Simulation summary

formula	theory	remark	energy of the segregated solute minus that at its most stable site in bulk Ru [eV]
Mg transport along the (10-11)/[1-210] symmetric tilt grain boundary in hexagonal close-packed Ru	r2SCAN	this method missed its lab check	-0.31